{"compound": "Si", "system": "Pt(Si)-Fᵢ associate, charge 0, spin 1/2, about Cs symmetry, nucleus: Si with 4 Si at 2.36 Å, 5.93 Å from the atom with the most spin, mean of 2 alike", "method": "DFT-HSE06", "remark": "sensitive to the k-mesh", "integrated spin magnetization in the atom's Voronoi volume [electrons]": 0.033, "local s-channel spin population (PAW-sphere projection) [electrons]": 0.003, "net p-electron spin within the atom's projector augmented-wave sphere [electrons]": 0.012, "d contribution to the site's PAW-sphere spin magnetisation [electrons]": 0.001}